Simulation summary

| compound | case | method | remark | ionisation energy (mean of both faces) [eV] | electron affinity (mean of both faces) [eV] | calculated band gap (counting any surface states) [eV] |
|---|---|---|---|---|---|---|
| unsupported 8-cation-layer (110) slab cleaved from ferroelectric o-ZrO2 (Pca21) | bare 2×1 slab, polar axis along c | one-shot HSE06 on r2SCAN+rVV10 orbitals and geometries | not checked against measurements; the k-mesh can miss a band edge | 6.58 | 1.40 | 5.18 |